DFT (r2SCAN) gives Ni8Ta (space group I4/mmm, #139) a bulk modulus of 228 GPa.